Calculated properties

At the DFT-LDA level, SnSi₅ [P3m1] shows an isotropic shear modulus μ (Hill approximation) of 52.73 GPa, a polycrystalline Young's modulus (Hill) of 130.6 GPa, a c11 of 156.9 GPa, a c12 of 50.53 GPa, a c13 of 39.56 GPa and a c33 of 177.2 GPa.
Experimentally, GeTe (R3m) has an optical gap of 0.8 eV (crystalline, approximate absorption edge, probably Burstein-shifted above the true gap). According to HSE03, α-GeTe [R3m] has a calculated band gap E_g of 0.8 eV.